Simulation summary

1. CaCuO2 (P4/mmm), Te substituting for Cu, 1 in 8: r2SCAN near-Fermi-level density of states (DOS, window half-width ≈ 0.4 eV) 0.133 states/eV per atom
2. Fr₅HF₄ (I4/m): B1WC calculated maximum gap around the Fermi energy 3.779 eV, calculated energy gap between occupied and unoccupied states 3.779 eV
3. InGa2AlAs4 (Amm2), Zn substituting for Al, 1 in 4: PET-OMat-S (machine-learned potential) substitution energy E_sub 0.62 eV
4. LiLuTe2 (P-3m1): HSEsol calculated bandgap energy 1.61 eV
5. AgAlO2 (Pna21), (100) surface, 10.7 Å film: HSE06 electron affinity χ 4.08 eV
6. Zr₃TiAs₄(11-20) (P3m1), thickness t = 9.3 Å: HSE06 WF 3.96 eV
7. Ca5Au4Ge (P4/mmm): SOGGA near-Fermi-level density of states (DOS, window half-width ≈ 0.2 eV) 0.574 states/eV per atom
8. ferroelectric LiNbO₃ (R3c), Nb-site Pb (Pb_Nb), substitution level 1/8: HSE06 calculated maximum gap around the Fermi energy 3.328 eV, calculated energy gap between occupied and unoccupied states 0.000 eV, M_tot per cell 1 μB, maximum atom-resolved spin moment 0.205 μB [expt.: undoped LiNbO3 (trigonal, R3c): band gap = 4.0 eV]
9. CsFeGaF₆(11-20) (P312), thickness t = 10.8 Å: HISS magnetic moment per atom 0.44 μB per atom
10. Nb₅Mo₄ (P-3m1): BEEF-vdW (remark: doubtful: it includes the strain energy of another functional's geometry) heat of formation -0.12 eV/atom
11. CaZn2Si2 (I4/mmm), (100) surface, 6.3 Å film: r2SCAN WF 4.13 eV
12. NbSnS₃Se (P3m1), Sn-site Sb (Sb_Sn) (next to 6 S), substitution level 1/6: BEEF-vdW (remark: doubtful: it includes the strain energy of another functional's geometry) substitution energy E_sub 0.99 eV
13. Ni₂Si₃ (P6₃/mmc), Ni-site Pt (Pt_Ni), substitution level 1/12: vdW-DF2 (remark: doubtful: it includes the strain energy of another functional's geometry) substitution energy E_sub -0.22 eV
14. CaPtP (P213), (110) surface, 8.7 Å film: PBEsol WF 2.79 eV
15. Co₃Ni₃Cu₄ (P3m1), Co-site Ir (Ir_Co) (next to 9 Co and 3 Cu), 16.7% Ir substitution: HSE06 near-Fermi-level density of states (DOS, window half-width ≈ 0.4 eV) 0.362 states/eV per atom, degree of spin polarisation around EF -36.36 %, M_tot per cell 15.6 μB, maximum atom-resolved spin moment 2.156 μB
16. NbWCrN3 (Cm), neutral Cr-on-Nb antisite, 24-atom cell, from the pure elements: HSE06 (remark: doubtful: it includes the strain energy of another functional's geometry) E_form 2.22 eV